DFT results

* orthorhombic Hf6Co4Cu5Au [No. 38]: r2SCAN+rVV10 N(E) within ~0.4 eV of EF 0.677 states/eV per atom
* Ca4Ni4Al [C2/m]: MACE-MPA-0 (machine-learned potential) GH 29.08 GPa, polycrystalline Young's modulus (Hill) 72.52 GPa, Poisson's ratio νH in the Hill approximation 0.247, longitudinal wave velocity of the polycrystalline aggregate 4.821 km/s, isotropic aggregate VS 2.795 km/s, Debye temperature ΘD from the average sound velocity 335.2 K
* monoclinic Fe2S3 [No. 12]: r2SCAN meta-GGA (remark: doubtful) mean atomic volume 16.7 A^3/atom
* monoclinic PbSn4O9 [No. 5]: r2SCAN meta-GGA crystallographic density Dx 6.256 g cm⁻³, average nearest-neighbor distance 1.997 angstrom, cell parameter a 7.916 angstrom, b 11.72 angstrom, unit-cell edge length c 5.321 angstrom, conventional unit cell angle β 117.3 degrees